Calculated properties

Within HSE06 ΔSCF on r2SCAN+rVV10 geometries, a Hf atom (in C6H19HfN3; bonded to 3 N, and to 3 O of the surface) of reacted Hf(NMe2)4 (split into C6H19HfN3 (with H from the slab, on Hf and O) and C2H7N (with H from the slab, with no bond to the surface)) on hydroxylated (-111) surface of monoclinic HfO2 (2.3 terminal OH/nm², 2.3 bridging OH/nm², 2.3 H2O/nm²) (surface coverage 0.76 nm⁻²) (remark: its lab check passed, but had no case like this; its calibration, in a metal, may not carry over; other products may be lower; less sure for a transition metal in a compound) is found to have a Hf 4f7/2 core ionization energy (relative to the vacuum level of the surface with no adsorbate, calibrated using one experimental peak) of 20.81 eV.